1. monoclinic TiSnPt₂S₈ (C2/m, No. 12): PBEsol conduction-band effective mass 0.36 m_e
2. Mg6SeS2Te3 (P31m): PBEsol conduction-band effective mass 0.22 m_e